Calculated properties

YSc4N5 in C2/m, (001) in-plane biaxial strain of -2% by DFT (r2SCAN) → a-axis length 10.56 Å, unit-cell edge length b 3.180 Å, c-axis lattice parameter 7.992 Å, D_calc 4.780 g/cm^3, ⟨d_NN⟩ 2.224 Å, minimum distance from N to its nearest neighbors 2.196 Å
Cu2ZnZrS4 in I-42m, under uniaxial strain of -2.25% in the [001] direction by DFT (PBEsol) → a-axis length 5.481 Å, c-axis lattice parameter 10.26 Å, D_calc 4.439 g/cm^3, ⟨d_NN⟩ 2.303 Å, minimum distance from S to its nearest neighbors 2.280 Å, maximum first-shell bond length around sulfur 2.425 Å